Computed values

When MgAl6SiC4O4 in Pm is calculated with r2SCAN, the computed band gap is 2.57 eV.

When ZrBr4 in Pca21 is calculated with r2SCAN+rVV10, the volume is 32.0 Å³ per atom.